Formula & Space group & System & Theory & Remark & Result \\
\hline
hydroxylated monoclinic ZrO2(-111), with 4.5 bridging OH per nm² & - & Cl atom (bonded to Zr of the surface) of reacted Cl2 (split into Cl (on Zr) and ClHO (with OH from the slab, on Zr)), coverage 0.75 per nm² & PBEsol ΔSCF on r²SCAN+rVV10 geometries & not checked against measurements; other products may be lower & ΔEB(Cl 2p3/2) relative to Cl-bound Cl in Cl₂ gas -5.22 eV \\
the reaction CH3CH2CH2CH* → CH3CH2CH2C* + H* on Al-terminated Al3Ti(110) & - & - & rev-vdW-DF2 & - & length of the breaking C-H bond in the transition state 1.63 angstrom; rigid-slab imaginary frequency at the first-order saddle point, given as a positive number 775 cm^-1; net adsorbate charge at the transition state from Bader analysis -2.08 e; zero-point energy correction to the forward activation energy -0.15 eV \\
O* on Al/Ni-terminated NiAl(110) & - & least strongly bound atom of the O adlayer (5.7 nm⁻², 4 per cell), lowest-energy site, other adatoms remaining on the surface & rev-vdW-DF2 & metastable, as a structure with another adatom moved lies lower & wavenumber ν̃ of the lowest of three localised oxygen vibrations in a static lattice 302 cm^-1; vibrational wavenumber of O in the frozen host (intermediate mode of three) 469 cm^-1; highest of the three vibrational frequencies of O (host atoms fixed) 636 cm^-1 \\
the gas-phase reaction HCl + Si(OCH3)(OSiH3)3 → Si(OH)(OSiH3)3 + CH3Cl & - & second reactant: a molecular model of a methoxy group; surface modeled: silica & ωB97X-D3(BJ) & - & ΔS‡(298 K, 1 bar) relative to separated reactants on the singlet surface -157.1 J/(mol K); ZPVE term in the enthalpy barrier for the singlet channel with respect to infinitely separated reactants 5.8 kJ mol⁻¹ \\
Hf(MeCp)2Me(OMe) adsorbed on Si0.5Ge0.5(100)-(2×1), with one H on each dimer atom & - & molecularly adsorbed at 0.41 per nm² & r²SCAN+rVV10 & not checked against measurements; one random arrangement of the alloy & E_ads (negative for stable adsorption) -0.64 eV \\
Si(100)-2×1 fully covered by H-Si-Si-H dimers & - & recoil ejection of Si from the surface, kick along the outward normal to the Si atom, which has 4 Si-Si bonds to the surface and lies 2.61 Å below the highest atom, 1.18 nm² cell at 0 K & PBEsol on r²SCAN geometries & the same calculation in r2SCAN missed its lab check on differences between elements' cohesive energies & frozen-geometry removal energy E_rem of neutral Si 9.27 eV \\
α-cristobalite SiO2(101) with 4.9 single silanols per nm² & - & recoil ejection of O from the surface, 12.07 eV O recoil perpendicular to and away from the surface, site 1.50 Å below the outermost atom, 2 O–Si surface bonds, cell area 1.63 nm², 0 K, one run & r²SCAN molecular dynamics & - & E⊥(O) at t = 74.07 fs 0.40 eV; E⊥(O) at t = 98.07 fs 0.35 eV \\
Cu-for-Co substitution at the Σ5 (310)[001] STGB of fluorite CoSi₂ & - & area per solute atom of 0.89 nm² & r2SCAN meta-GGA & not checked against measurements; the host has moments that may be an artifact; the fracture surfaces are metastable & ΔW_sep per solute atom (Rice-Wang), solute at the most stable site of either fracture surface, negative for embrittlement -0.51 eV; ΔW_sep (solute at its lowest-energy fracture-surface site) -0.09 J/m2; E(solute at its most stable site on either fracture surface) − E(solute substituted in bulk CoSi₂) -1.28 eV \\
non-crystalline In–Ga–Zn oxide with [In]:[Ga]:[Zn] = 1:2:1 & - & O atom (bonded to 1 In and 2 Ga; 1.60 Å from the defect) at interstitial H (charge -1; as a hydroxyl; nearest metals Ga at 2.3 Å, In at 2.5 Å, Ga at 2.6 Å, In at 2.8 Å and Ga at 2.9 Å) & LAK on r²SCAN geometries & such values missed their lab check; a learned potential made the glass; it may ionize in a larger cell; metals trap two of the electrons, and in HSE06 such forms are almost never as stable as charge +1; includes a lasting rearrangement of the glass & NQCC C_Q for ¹⁷O 4.37 MHz \\
monoclinic HfO2 & P21/c & In on Hf's site, charge +1, spin 1, about C1 symmetry, nucleus: O with 3 Hf at 2.04 to 2.16 Å, 2.65 Å from the atom with the most spin & HSE06 hybrid DFT & a lower, rearranged state exists & a_iso(¹⁷O) -6.96 MHz; electron–nuclear dipolar coupling constant T for ¹⁷O (A∥ = A_iso + 2T) -7.34 MHz; electric quadrupole interaction constant eQV_zz/h of O-17 -1.61 MHz; quadrupolar asymmetry parameter ηQ 0.55; spin density integrated over the atom's Voronoi cell 0.085 electrons; s-orbital spin population in the atom's PAW sphere 0.002 electrons \\
Ca-substituted ZnO (P63mc, Zn-site dopant fraction 6.25%, dopant concentration 2.6×10²¹ cm⁻³) & - & neutral dopants in a periodic supercell, undoped r2SCAN lattice parameters, without SOC & HSE06 on r²SCAN geometries & not checked against measurements & zone-folding-corrected conduction-band group velocity relative to the undoped band's, at the Fermi level that one electron per dopant would give 1.01; conduction-band unfolding weight at the nominal Fermi energy for one electron per impurity 93 %; Ca-derived fraction of the conduction band (CB) at the nominal Fermi level for one electron per impurity 0.8 %; projected weight of the undoped conduction band on the atom to be replaced, at the level one electron per dopant would reach 2.7 % \\
antipolar orthorhombic (Pbca) Hf0.5Zr0.5O2 with Ti on 6.25% of the cation sites & - & clamped to the polar phase's (001) plane at -3% biaxial strain, in its own lowest orientation, one quasi-random Hf15Zr15Ti2O64 cell & r²SCAN+rVV10 & - & volume per cation site 32.57 Å3; mean in-plane stress (tensile positive) -3.3 GPa \\